With DD-RSH-CAM, we obtain for F on Se's site in Be5Te3Se2 (space group I-4m2) an ε(+1/-1) − Ev of 2.19 eV and an Ec − ε(+1/-1) of 0.76 eV. With r2SCAN meta-GGA, we obtain for Si_Hf-Y_Hf in monoclinic HfO₂ (remark: some electrons of Si_Hf–Y_Hf(-2) may be the host's own) an ε(-1/-2) − Ev of 4.24 eV. With HSE06 hybrid DFT, we obtain for a N_Se center in rhombohedral CdAlAsSe (space group R3m, #160) an ε(0/-1) − Ev of 0.07 eV and an Ec − ε(0/-1) of 1.93 eV. Calculations on a Si_B center in monoclinic NdB₃O₆ (space group C2/c, #15) (8f (0.23, 0.43, 0.08)) with r2SCAN with HSE06 band edges (remark: 4f levels left out) yield an ε(+1/-1) − Ev of 4.70 eV and an Ec − ε(+1/-1) of 2.68 eV.